compound	symmetry	case	method	remark	result
orthorhombic NiGe	Pnma	(100) surface, 10.8 Å film	SevenNet-l3i5 (machine-learned potential)	-	surface energy 1.33 J/m2
SrCu2O3	No. 65	(100) face, slab thickness = 5.9 Å	WC	-	work function 3.99 eV
ordered W0.5Mo0.5N	No. 156	-	DFT (PBE)	-	lattice constant a 2.859 Å; lattice constant c 11.52 Å
TiTaRu2	No. 123	-	PET-MAD-S 1.6 (machine-learned potential)	-	bulk modulus 161 GPa
Ba3SrSi8	C2/m	-	DFT (PBEsol)	-	lattice constant a 12.51 Å; lattice constant b 4.022 Å; lattice constant c 12.47 Å
BiSbTe3	No. 10	atomically thin sheet, layer count 1	HSE06@PBE	-	ionization potential 5.25 eV
ordered FeSe0.125S0.125Te0.75	No. 38	-	DFT (PBE)	-	volume 22.7 Å³/atom
InSb3Te6	-	atomically thin sheet	DFT (r2SCAN)	doubtful	electron affinity 4.57 eV
GeSiO4	Cmmm	(100) surface, 9.2 Å film	r²SCAN+D3(BJ)-ATM	-	electron affinity 4.71 eV
MnAu2	No. 139	(001) face, slab thickness = 17.4 Å	DFT (LDA)	-	surface energy 2.15 J/m2
cobalt antimony sulfide	No. 198	(001) face, slab thickness = 8.8 Å	revPBE	-	electron affinity 4.26 eV
GaYO3	No. 167	-	DFT (PBE)	-	volume 11.4 Å³/atom